DFT results

Q: What does PBE0@PBE give for Ag2CaGeO4 (space group I-42m) (+0.8% uniaxial strain parallel to [100])?
A: The theoretical E_g is 2.7 eV.

Task: estimate the r²SCAN result for ordered Zr0.25Hf0.75O2 (space group P2/m).
Answer: lowest optical phonon frequency at Γ (imaginary shown as negative) 79.99 cm⁻¹

Q: What does r²SCAN give for ZrSn2SiO8 (space group Cmm2)?
A: The directionally averaged hole effective mass (harmonic mean) is 1.682 m_0.

Task: estimate the GGA-PBEsol result for ordered AlSb0.25As0.75 (space group P-43m) (+0.75% (001) biaxial strain).
Answer: crystallographic density D_x 3.834 g/cm3, average nearest-neighbour interatomic distance 2.505 angstrom, minimum first-shell coordination distance d_min of As 2.490 angstrom, d_max from As to its first coordination shell 2.491 angstrom and ε_⊥ (normal to the (001) plane) -0.778 %

Q: What does GGA-PBEsol give for AlTaN2 (space group P-6)?
A: The average volume per atom is 10 A^3/atom.

Task: estimate the GGA-PBEsol result for SnSrSe3 (space group P63/mmc).
Answer: crystallographic density D_x 5.391 g/cm3, average nearest-neighbour interatomic distance 2.858 angstrom, unit cell dimension a 6.949 angstrom, lattice constant c 6.529 angstrom and mean distance d_avg of the 2 nearest atoms from the Se site 2.703 angstrom

Task: estimate the r²SCAN result for LuScSi2O7 (space group C2) (+3.6% biaxial strain in the (100) plane).
Answer: strain energy 22.56 meV per atom and avg. in-plane stress (+ = tension) 8.366 GPa

Task: estimate the LDA result for cadmium telluride (space group I4/mmm).
Answer: theoretical E_g 0.0 eV
In experiments on CdTe (F-43m), the band gap is 1.5 eV (bulk).

Q: What does GFN1-xTB (tight binding) give for α-tin (space group Fd-3m)?
A: The estimated Vickers hardness (empirical correlation) is 2.697 GPa, the v_L (polycrystal) is 3.798 km s⁻¹, the polycrystalline transverse sound velocity is 1.766 km s⁻¹ and the Debye temperature Θ_D from the average sound velocity is 182.0 K.
When it is measured, the Debye temperature is 210 K (gray). When Sn (I41/amd) is measured, the longitudinal speed of sound is 3320 m/s (298 K, rolled). When Sn (body-centred tetragonal, I41/amd) is measured, the Knoop hardness is 7 kgf/mm². When Sn (β-Sn (white), I41/amd) is measured, the transverse speed of sound is 1650 m/s (293 K).

Task: estimate the GGA-PBEsol result for theta-aluminum oxide (space group C2/m) (remark: doubtful: it includes the strain energy of another functional's geometry).
Answer: formation energy per atom -3.0 eV/atom
Experimentally, Al2O3 (phase not stated) has a formation enthalpy of -1676 kJ/mol, or -3.474 eV/atom (298.15 K).

Q: What does GGA-PBE give for Co4HoC (space group P6/mmm) (remark: 4f levels left out)?
A: The theoretical gap between occupied and unoccupied bands at the sampled k-points (may overestimate the band gap, reported as 0 below 0.1 eV) is 0.00 eV.

Task: estimate the GGA-PBEsol result for IrCoRu2Si8 (space group R3m).
Answer: formation energy per atom -0.4 eV/atom